DFT results

InGaZnO4 (space group R3m) doped with 3.1×10²¹ cm⁻³ Ge on 25% of the Ga sites, crystalline, Ga and Zn in distinct layers, ordered neutral dopants, lattice constants fixed at pristine r2SCAN values, SOC neglected by TASK on r²SCAN geometries (remark: not checked against measurements) → dopant scattering potential for electrons (rms matrix element times cell volume, between states 1.12 Å⁻¹ apart and 2.69 eV from the band edge) 73 eV Å³
Si-doped β-Ga2O3 (C2/m, 2.5% of Ga sites substituted, 9.5×10²⁰ cm⁻³), neutral dopant in a periodic supercell, site coordinated by 4 O, undoped r2SCAN lattice parameters, without SOC by LAK on r²SCAN geometries (remark: not checked against measurements) → dopant scattering potential for electrons (rms matrix element times cell volume, between states 0.67 Å⁻¹ apart and 1.19 eV from the band edge) 2 eV Å³
P42/mnm phase of SnO2 containing 1.7×10²¹ chlorine atoms per cm³ in place of 3.12% of its oxygen atoms, ordered neutral dopants, lattice constants fixed at pristine r2SCAN values, dopant site symmetry mm2, SOC neglected by r²SCAN (remark: not checked against measurements; another form is close in energy, and other methods may prefer it) → dopant scattering potential for electrons (rms matrix element times cell volume, between states 0.82 Å⁻¹ apart and 1.90 eV from the band edge) 28 eV Å³
zinc-blende SiC (3C, F-43m) containing 7.6×10²⁰ P atoms/cm³ in place of 1.56% of the C atoms, non-SOC calculation, ordered array of neutral impurities, host at its undoped r2SCAN lattice constants by TASK on r²SCAN geometries (remark: not checked against measurements) → dopant scattering potential for electrons (rms matrix element times cell volume, between states 1.44 Å⁻¹ apart and 0.00 eV from the band edge) 84 eV Å³
GaN (P63mc) with O on 2.78% of the N sites (1.2×10²¹ cm⁻³), periodic array of neutral dopants, at the undoped r2SCAN lattice, no spin-orbit coupling by r²SCAN (remark: not checked against measurements) → dopant scattering potential for electrons (rms matrix element times cell volume, between states 0.61 Å⁻¹ apart and 1.21 eV from the band edge) 120 eV Å³
3C-SiC (space group F-43m) doped with 1.5×10²¹ cm⁻³ Ge occupying 3.12% of the C sites, non-SOC calculation, ordered array of neutral impurities, host at its undoped r2SCAN lattice constants by TASK on r²SCAN geometries (remark: not checked against measurements) → dopant scattering potential for electrons (rms matrix element times cell volume, between states 1.44 Å⁻¹ apart and 0.00 eV from the band edge) 68 eV Å³
P42/mnm phase of SnO2 containing 1.7×10²¹ phosphorus atoms per cm³ in place of 6.25% of its tin atoms, non-SOC calculation, ordered array of neutral impurities, host at its undoped r2SCAN lattice constants by r²SCAN (remark: not checked against measurements) → dopant scattering potential for electrons (rms matrix element times cell volume, between states 0.82 Å⁻¹ apart and 1.90 eV from the band edge) 8 eV Å³
Ge:Si (Fd-3m, [Si] = 2.0×10²⁰ cm⁻³, 0.463% of Ge sites), neutral dopants on a regular lattice, r2SCAN cell of the dopant-free crystal, SOC off, L valley used for the CBM by LAK on r²SCAN geometries (remark: not checked against measurements) → dopant scattering potential for electrons (rms matrix element times cell volume, between states 1.11 Å⁻¹ apart and 0.03 eV from the band edge) 18 eV Å³
Sn-substituted 4H-SiC (P63mc, dopant concentration 3.8×10²⁰ cm⁻³, 0.781% of Si positions), neutral impurity under periodic boundary conditions, hexagonal-layer site surrounded by 4 C, site-symmetry group 3m, cell held at the undoped r2SCAN lattice, without spin-orbit coupling by LAK on r²SCAN geometries (remark: not checked against measurements; another form is close in energy, and other methods may prefer it) → dopant scattering potential for electrons (rms matrix element times cell volume, between states 1.18 Å⁻¹ apart and 0.00 eV from the band edge) 8 eV Å³
InGaZnO4 (R3m) with Mg on 6.25% of the Zn sites (7.7×10²⁰ cm⁻³), crystal with Ga and Zn in separate layers, periodic array of neutral dopants, at the undoped r2SCAN lattice, no spin-orbit coupling by r²SCAN (remark: not checked against measurements) → dopant scattering potential for electrons (rms matrix element times cell volume, between states 0.60 Å⁻¹ apart and 1.09 eV from the band edge) 18 eV Å³
Ge:Sb (Fd-3m, [Sb] = 3.4×10²⁰ cm⁻³, 0.781% of Ge sites), neutral dopants on a regular lattice, r2SCAN cell of the dopant-free crystal, SOC off, L valley used for the CBM by HSE06 on r²SCAN geometries (remark: not checked against measurements) → dopant scattering potential for electrons (rms matrix element times cell volume, between states 0.96 Å⁻¹ apart and 0.02 eV from the band edge) 2 eV Å³
In2O3:Sc (Ia-3, [Sc] = 9.5×10²⁰ cm⁻³, 3.12% of In sites), neutral dopant in a periodic supercell, site coordinated by 6 O, undoped r2SCAN lattice parameters, site symmetry 2, without SOC by HSE06 on r²SCAN geometries (remark: not checked against measurements; another form is close in energy, and other methods may prefer it) → dopant scattering potential for electrons (rms matrix element times cell volume, between states 0.62 Å⁻¹ apart and 1.21 eV from the band edge) 54 eV Å³